Calculated properties

Calculations on CdAs2O6 (P-31m) (-1.5% biaxial strain in the (0001) plane) with DFT-LDA yield an energy relative to the unstrained structure of 6.503 meV/atom and an average in-plane stress (tensile positive) of -6.362 GPa.
Calculations on SiGe (R-3m, #166) (+1.5% biaxial strain in the (0001) plane, other dimensions held) with Tersoff (force field) yield an energy relative to the unstrained structure of 6.328 meV/atom and an average in-plane stress (tensile positive) of 3.078 GPa.
Calculations on BaAl2SnO6 (I-42m, #121) with revTPSS yield a formation enthalpy of -2.4 eV atom⁻¹.
With MACE-MPA-0 (machine-learned potential), we obtain for CoIrAgCu (P3m1, #156) a lowest zone-center optical phonon frequency (negative if imaginary) of 47.37 cm^-1.
With GFN1-xTB (tight binding), we obtain for In2PAs (P-4m2, #115) (+4.5% uniaxial strain along [001], other dimensions held) (remark: without LO-TO splitting) a highest Γ-point phonon frequency of 303 cm^-1.
Calculations on Hf2ZrTiO8 (P-42m) (-1.5% biaxial strain in the (001) plane, other dimensions held) with HSE yield a computed bandgap energy of 5.2 eV.
As measured, InGaP2 (partially ordered, R3m) has an electron mass of 0.08 m_e (film, from linear shift of interface free-electron to acceptor line in GaAs/InGaP2 heterostructure, magneto-photoluminescence). Calculations on CuPt-ordered InGaP2 (R3m) with revPBE+D3(BJ) yield a conduction-band effective mass of 0.10 m_0.
Calculations on LaTiAl4 (P6/mmm, #191) (+3% uniaxial strain along [11-20]) with PET-MAD-S 1.6 (machine-learned potential) yield a volume of 21 Å³/atom.
With GGA-PBE, we obtain for Li2TaNbO6 (R3, #146) (+3% biaxial strain in the (0001) plane, other dimensions held) a mean nearest-neighbour distance of 1.971 angstrom, a minimum distance from Nb to its nearest neighbors of 1.902 angstrom and a distance from niobium to the furthest atom in its first coordination sphere of 2.155 angstrom.
Calculations on a sheet of W2ReMoO8 with GGA-PBEsol yield a work function Φ of 4.8 eV.
With PET-OMAD-S (machine-learned potential), we obtain for InGa2AlSb4 (Cm, #8) a lowest zone-center optical phonon frequency (negative if imaginary) of 33.88 cm^-1.
Calculations on SnSi3C2Ge2 (P3m1, #156) with DFT-LDA yield a density of states N(E) averaged over approximately E_F ± 0.2 eV of 0.129 states/eV per atom.
Calculations on InGaAlSb3 (P3m1, #156) (+3.6% uniaxial strain along [11-20]) with GGA-PBEsol yield a lattice parameter a of 4.434 angstrom, a cell parameter along the c axis of 10.78 angstrom, a crystal density of 5.098 g/cc, a mean nearest-neighbour distance of 2.685 angstrom, a minimum distance from Sb to its nearest neighbors of 2.646 angstrom and a distance from antimony to the furthest atom in its first coordination sphere of 2.821 angstrom.
With MACE-MPA-0 (machine-learned potential), we obtain for GaBAsSb (P3m1, #156) (remark: without LO-TO splitting) a highest Γ-point phonon frequency of 486 cm^-1.
With GGA-PBE, we obtain for ScInGaN3 (P-3m1) (remark: doubtful) an ε_s of 55.
With GGA-PBEsol, we obtain for Sr2RuSnO6 (C2/m) (remark: doubtful: it includes the strain energy of another functional's geometry) a formation enthalpy of -2.1 eV atom⁻¹.